DFT results

ordered Ba0.5Sr0.5HfO3 in No. 146 | MS0 (remark: doubtful) | hole mass (harmonic mean over directions) 3.163 m_e
ordered In0.2Al0.8P0.8Sb0.2 in No. 160 | vdW-DF-C09 | hole mass (harmonic mean over directions) 0.284 m_e
Cd2MgSeTe2 in No. 156 | LDA | hole mass (harmonic mean over directions) 0.194 m_e | shear modulus (Hill average) 14.95 GPa | Young's modulus (Hill average) 40.46 GPa | elastic constant C11 71.82 GPa | elastic constant C12 36.97 GPa
Br2Pb3S2 in No. 12 | rSCAN | hole mass (harmonic mean over directions) 0.389 m_e
Cd2ZnSeTe2 in I-4m2 | GGA-PBEsol | hole mass (harmonic mean over directions) 0.144 m_e | shear modulus (Hill average) 17.32 GPa | Young's modulus (Hill average) 46.32 GPa | elastic constant C11 75.58 GPa | elastic constant C12 26.47 GPa
AsOScZn in No. 166 | r²SCAN | hole mass (harmonic mean over directions) 0.292 m_e
ordered LaSBr0.5I0.5 in No. 25 | SG4 | hole mass (harmonic mean over directions) 0.759 m_e
ZnAlBS4 in I-4 | LDA | hole mass (harmonic mean over directions) 1.034 m_e | shear modulus (Hill average) 36.34 GPa | Young's modulus (Hill average) 93.14 GPa | elastic constant C11 105.0 GPa | elastic constant C12 38.10 GPa
Al2CaTe4 in No. 97 | r²SCAN | hole mass (harmonic mean over directions) 0.511 m_e
Al2O5Sr2 in No. 12 | GGA-PBEsol (remark: doubtful) | hole mass (harmonic mean over directions) 2.127 m_e
GeHfO8Si2 in No. 65 | r²SCAN | hole mass (harmonic mean over directions) 1.609 m_e
MgZn2S2Se in Imm2 | LDA | hole mass (harmonic mean over directions) 0.437 m_e